free pair of neutral fluorine and bromine atoms, lowest electronic state found, relative to the separate atoms by scalar-relativistic CCSD(T) (remark: not checked against measurements) → pair potential V(r) at r = 0.15 Å 10464.2 eV, pair potential V(r) at r = 0.2 Å 6060.3 eV, pair potential V(r) at r = 0.25 Å 3889.7 eV, pair potential V(r) at r = 0.3 Å 2562.6 eV, pair potential V(r) at r = 0.35 Å 1740.5 eV, pair potential V(r) at r = 0.4 Å 1218.8 eV
an isolated pair of neutral C and W atoms, lowest electronic state found, relative to the separate atoms by scalar-relativistic Hartree-Fock (remark: not checked against measurements) → pair potential V(r) at r = 0.2 Å 7056.2 eV, pair potential V(r) at r = 0.25 Å 4297.5 eV, pair potential V(r) at r = 0.3 Å 2803.5 eV, pair potential V(r) at r = 0.35 Å 1894.8 eV, pair potential V(r) at r = 0.4 Å 1312.1 eV, pair potential V(r) at r = 0.45 Å 932.4 eV
free pair of neutral indium and cesium atoms, lowest electronic state found, relative to the separate atoms by scalar-relativistic r²SCAN (remark: not checked against measurements) → pair potential V(r) at r = 0.35 Å 9704.4 eV, pair potential V(r) at r = 0.4 Å 6792.5 eV, pair potential V(r) at r = 0.45 Å 4904.4 eV, pair potential V(r) at r = 0.5 Å 3623.0 eV, pair potential V(r) at r = 0.6 Å 2034.6 eV, pair potential V(r) at r = 0.7 Å 1200.8 eV
an isolated pair of neutral Cl and Hg atoms, lowest electronic state found, relative to the separate atoms by scalar-relativistic r²SCAN (remark: not checked against measurements) → pair potential V(r) at r = 0.7 Å 644.3 eV, pair potential V(r) at r = 0.8 Å 387.5 eV, pair potential V(r) at r = 0.9 Å 237.5 eV, pair potential V(r) at r = 1 Å 149.5 eV, pair potential V(r) at r = 1.1 Å 96.31 eV, pair potential V(r) at r = 1.2 Å 62.84 eV
pair of neutral Re atoms in vacuum, lowest electronic state found, relative to the separate atoms by scalar-relativistic ωB97M-V (remark: not checked against measurements) → pair potential V(r) at r = 0.45 Å 7417.9 eV, pair potential V(r) at r = 0.5 Å 5214.9 eV, pair potential V(r) at r = 0.6 Å 2629.5 eV, pair potential V(r) at r = 0.7 Å 1424.6 eV, pair potential V(r) at r = 0.8 Å 806.6 eV, pair potential V(r) at r = 0.9 Å 468.6 eV
free pair of neutral indium and mercury atoms, lowest electronic state found, relative to the separate atoms by scalar-relativistic PBE0 (remark: not checked against measurements) → pair potential V(r) at r = 2.6 Å 0.000 eV, pair potential V(r) at r = 2.8 Å -0.189 eV
free pair of neutral zinc and osmium atoms, lowest electronic state found, relative to the separate atoms by scalar-relativistic Hartree-Fock (remark: not checked against measurements) → pair potential V(r) at r = 0.35 Å 7954.5 eV, pair potential V(r) at r = 0.4 Å 5384.2 eV, pair potential V(r) at r = 0.45 Å 3778.1 eV, pair potential V(r) at r = 0.5 Å 2717.6 eV, pair potential V(r) at r = 0.6 Å 1437.8 eV, pair potential V(r) at r = 0.7 Å 780.8 eV
an isolated pair of neutral Li and Re atoms, lowest electronic state found, relative to the separate atoms by scalar-relativistic PBE0 (remark: not checked against measurements) → pair potential V(r) at r = 0.4 Å 704.1 eV, pair potential V(r) at r = 0.45 Å 504.8 eV, pair potential V(r) at r = 0.5 Å 368.6 eV, pair potential V(r) at r = 0.6 Å 207.1 eV
an isolated pair of neutral Cr and Co atoms, lowest electronic state found, relative to the separate atoms by scalar-relativistic r²SCAN (remark: not checked against measurements) → pair potential V(r) at r = 0.5 Å 1092.6 eV, pair potential V(r) at r = 0.6 Å 551.9 eV, pair potential V(r) at r = 0.7 Å 297.4 eV
free pair of neutral iron and bromine atoms, lowest electronic state found, relative to the separate atoms by scalar-relativistic CCSD(T) (remark: not checked against measurements) → pair potential V(r) at r = 0.4 Å 2845.2 eV, pair potential V(r) at r = 0.45 Å 2003.6 eV, pair potential V(r) at r = 0.5 Å 1461.3 eV, pair potential V(r) at r = 0.6 Å 827.9 eV, pair potential V(r) at r = 0.7 Å 487.0 eV, pair potential V(r) at r = 0.8 Å 291.1 eV
free pair of neutral rhodium and barium atoms, lowest electronic state found, relative to the separate atoms by scalar-relativistic CCSD(T) (remark: not checked against measurements) → pair potential V(r) at r = 0.6 Å 1928.2 eV, pair potential V(r) at r = 0.8 Å 686.0 eV, pair potential V(r) at r = 0.9 Å 433.5 eV, pair potential V(r) at r = 1 Å 270.4 eV, pair potential V(r) at r = 1.1 Å 167.5 eV, pair potential V(r) at r = 1.2 Å 103.3 eV
free pair of neutral selenium and bromine atoms, lowest electronic state found, relative to the separate atoms by scalar-relativistic ωB97M-V (remark: not checked against measurements) → pair potential V(r) at r = 0.3 Å 7710.4 eV, pair potential V(r) at r = 0.35 Å 5172.8 eV, pair potential V(r) at r = 0.4 Å 3618.4 eV, pair potential V(r) at r = 0.45 Å 2578.0 eV, pair potential V(r) at r = 0.5 Å 1890.0 eV, pair potential V(r) at r = 0.6 Å 1077.0 eV
free pair of neutral hydrogen and osmium atoms, lowest electronic state found, relative to the separate atoms by scalar-relativistic r²SCAN (remark: not checked against measurements) → pair potential V(r) at r = 0.3 Å 508.8 eV, pair potential V(r) at r = 0.35 Å 350.2 eV, pair potential V(r) at r = 0.4 Å 248.5 eV
free pair of neutral potassium and germanium atoms, lowest electronic state found, relative to the separate atoms by scalar-relativistic CCSD(T) (remark: not checked against measurements) → pair potential V(r) at r = 0.5 Å 1158.2 eV, pair potential V(r) at r = 0.6 Å 627.1 eV, pair potential V(r) at r = 0.7 Å 371.4 eV, pair potential V(r) at r = 0.8 Å 237.1 eV, pair potential V(r) at r = 0.9 Å 157.7 eV, pair potential V(r) at r = 1 Å 106.2 eV
an isolated pair of neutral N and Sc atoms, lowest electronic state found, relative to the separate atoms by scalar-relativistic CCSD(T) (remark: not checked against measurements) → pair potential V(r) at r = 1 Å 19.29 eV, pair potential V(r) at r = 1.1 Å 9.721 eV, pair potential V(r) at r = 1.2 Å 4.011 eV, pair potential V(r) at r = 1.3 Å 0.493 eV, pair potential V(r) at r = 1.4 Å -1.637 eV
an isolated pair of neutral Cr and W atoms, lowest electronic state found, relative to the separate atoms by scalar-relativistic PBE0 (remark: not checked against measurements) → pair potential V(r) at r = 0.7 Å 661.8 eV, pair potential V(r) at r = 0.8 Å 368.4 eV, pair potential V(r) at r = 0.9 Å 209.4 eV
free pair of neutral lithium and fluorine atoms, lowest electronic state found, relative to the separate atoms by scalar-relativistic Hartree-Fock (remark: not checked against measurements) → pair potential V(r) at r = 0.05 Å 5700.4 eV, pair potential V(r) at r = 0.07 Å 3669.2 eV, pair potential V(r) at r = 0.1 Å 2225.1 eV, pair potential V(r) at r = 0.125 Å 1585.0 eV, pair potential V(r) at r = 0.15 Å 1174.6 eV, pair potential V(r) at r = 0.2 Å 692.4 eV
free pair of neutral sodium and tantalum atoms, lowest electronic state found, relative to the separate atoms by scalar-relativistic MP2 (remark: not checked against measurements; lacks spin-orbit coupling, which matters here; less sure, as one determinant describes the pair poorly) → pair potential V(r) at r = 1.5 Å 12.37 eV, pair potential V(r) at r = 1.6 Å 8.594 eV, pair potential V(r) at r = 1.8 Å 4.453 eV, pair potential V(r) at r = 2.2 Å 0.997 eV
free pair of neutral arsenic and silver atoms, lowest electronic state found, relative to the separate atoms by scalar-relativistic PBE0 (remark: not checked against measurements) → pair potential V(r) at r = 1.4 Å 26.24 eV, pair potential V(r) at r = 1.5 Å 16.18 eV, pair potential V(r) at r = 1.6 Å 9.681 eV, pair potential V(r) at r = 1.8 Å 2.713 eV, pair potential V(r) at r = 2 Å -0.191 eV, pair potential V(r) at r = 2.2 Å -1.297 eV
free pair of neutral sodium and hafnium atoms, lowest electronic state found, relative to the separate atoms by scalar-relativistic ωB97M-V (remark: not checked against measurements) → pair potential V(r) at r = 0.6 Å 626.9 eV, pair potential V(r) at r = 0.7 Å 358.7 eV, pair potential V(r) at r = 0.8 Å 217.7 eV
free pair of neutral iron and germanium atoms, lowest electronic state found, relative to the separate atoms by scalar-relativistic ωB97M-V (remark: not checked against measurements) → pair potential V(r) at r = 1.2 Å 37.93 eV, pair potential V(r) at r = 1.3 Å 23.27 eV, pair potential V(r) at r = 1.4 Å 14.13 eV, pair potential V(r) at r = 1.5 Å 8.392 eV, pair potential V(r) at r = 1.6 Å 4.778 eV, pair potential V(r) at r = 1.8 Å 0.470 eV
free pair of neutral aluminum and zirconium atoms, lowest electronic state found, relative to the separate atoms by scalar-relativistic MP2 (remark: not checked against measurements) → pair potential V(r) at r = 1.2 Å 46.77 eV, pair potential V(r) at r = 1.3 Å 30.66 eV, pair potential V(r) at r = 1.4 Å 20.20 eV, pair potential V(r) at r = 2 Å 1.101 eV, pair potential V(r) at r = 2.2 Å -0.636 eV, pair potential V(r) at r = 2.4 Å -1.396 eV
an isolated pair of neutral Y and Lu atoms, lowest electronic state found, relative to the separate atoms by scalar-relativistic PBE0 (remark: not checked against measurements) → pair potential V(r) at r = 0.8 Å 565.1 eV, pair potential V(r) at r = 0.9 Å 348.0 eV, pair potential V(r) at r = 1 Å 217.8 eV, pair potential V(r) at r = 1.1 Å 138.7 eV, pair potential V(r) at r = 1.2 Å 90.24 eV, pair potential V(r) at r = 1.3 Å 58.97 eV
an isolated pair of neutral Rb and Rh atoms, lowest electronic state found, relative to the separate atoms by scalar-relativistic LDA (remark: not checked against measurements) → pair potential V(r) at r = 1.3 Å 42.20 eV, pair potential V(r) at r = 1.4 Å 25.22 eV, pair potential V(r) at r = 1.5 Å 14.36 eV, pair potential V(r) at r = 1.6 Å 7.454 eV, pair potential V(r) at r = 1.8 Å 0.525 eV, pair potential V(r) at r = 2 Å -1.764 eV
free pair of neutral boron and calcium atoms, lowest electronic state found, relative to the separate atoms by scalar-relativistic CCSD(T) (remark: not checked against measurements) → pair potential V(r) at r = 0.8 Å 70.08 eV, pair potential V(r) at r = 0.9 Å 43.26 eV, pair potential V(r) at r = 1 Å 27.36 eV, pair potential V(r) at r = 1.1 Å 18.02 eV, pair potential V(r) at r = 1.2 Å 12.46 eV, pair potential V(r) at r = 1.3 Å 9.020 eV
pair of neutral Ga atoms in vacuum, lowest electronic state found, relative to the separate atoms by scalar-relativistic MP2 (remark: not checked against measurements) → pair potential V(r) at r = 1.3 Å 24.65 eV, pair potential V(r) at r = 1.4 Å 15.59 eV, pair potential V(r) at r = 1.5 Å 9.674 eV, pair potential V(r) at r = 1.6 Å 5.759 eV, pair potential V(r) at r = 1.8 Å 1.412 eV, pair potential V(r) at r = 2 Å -0.464 eV
an isolated pair of neutral N and Na atoms, lowest electronic state found, relative to the separate atoms by scalar-relativistic MP2 (remark: not checked against measurements) → pair potential V(r) at r = 0.07 Å 10038.1 eV, pair potential V(r) at r = 0.1 Å 5971.3 eV, pair potential V(r) at r = 0.125 Å 4188.0 eV, pair potential V(r) at r = 0.15 Å 3081.2 eV, pair potential V(r) at r = 0.2 Å 1859.4 eV, pair potential V(r) at r = 0.25 Å 1230.1 eV
an isolated pair of neutral Na and Xe atoms, lowest electronic state found, relative to the separate atoms by scalar-relativistic r²SCAN (remark: not checked against measurements) → pair potential V(r) at r = 1.2 Å 51.10 eV, pair potential V(r) at r = 1.3 Å 36.93 eV, pair potential V(r) at r = 1.4 Å 27.15 eV, pair potential V(r) at r = 1.5 Å 20.07 eV, pair potential V(r) at r = 1.6 Å 14.80 eV, pair potential V(r) at r = 1.8 Å 7.924 eV
free pair of neutral tellurium and cesium atoms, lowest electronic state found, relative to the separate atoms by scalar-relativistic LDA (remark: not checked against measurements) → pair potential V(r) at r = 2.4 Å -0.295 eV, pair potential V(r) at r = 2.6 Å -1.682 eV, pair potential V(r) at r = 2.8 Å -2.331 eV
free pair of neutral strontium and cadmium atoms, lowest electronic state found, relative to the separate atoms by scalar-relativistic Hartree-Fock (remark: not checked against measurements) → pair potential V(r) at r = 0.3 Å 10818.2 eV, pair potential V(r) at r = 0.35 Å 7395.2 eV, pair potential V(r) at r = 0.4 Å 5204.6 eV, pair potential V(r) at r = 0.45 Å 3668.7 eV, pair potential V(r) at r = 0.5 Å 2668.9 eV, pair potential V(r) at r = 0.6 Å 1529.1 eV
free pair of neutral technetium and indium atoms, lowest electronic state found, relative to the separate atoms by scalar-relativistic LDA (remark: not checked against measurements) → pair potential V(r) at r = 0.35 Å 8312.4 eV, pair potential V(r) at r = 0.4 Å 5694.4 eV, pair potential V(r) at r = 0.45 Å 4069.7 eV, pair potential V(r) at r = 0.5 Å 3013.5 eV, pair potential V(r) at r = 0.6 Å 1724.2 eV, pair potential V(r) at r = 0.7 Å 996.5 eV
free pair of neutral boron and molybdenum atoms, lowest electronic state found, relative to the separate atoms by scalar-relativistic ωB97M-V (remark: not checked against measurements) → pair potential V(r) at r = 0.4 Å 864.7 eV, pair potential V(r) at r = 0.45 Å 624.3 eV, pair potential V(r) at r = 0.5 Å 462.2 eV, pair potential V(r) at r = 0.6 Å 267.8 eV, pair potential V(r) at r = 0.7 Å 159.7 eV, pair potential V(r) at r = 0.8 Å 94.88 eV